* Cd2Hg2Zn4Se5S3 [No. 6]: PBEsol enthalpy of mixing ΔH_mix from the R3m end members CdHgZn2S4 and CdHgZn2Se4 8.185 meV per atom